Simulation summary

gas-phase insertion reaction of GeH2 with BBr3 giving BBr2GeH2Br by ωB97X-D3(BJ) → r(B–Br) of the reacting bond in the first reactant 1.89 Å, MBO of the reacting B–Br bond in reactant 1 1.38, Hirshfeld partial charge on the B atom of the first reactant 0.09 e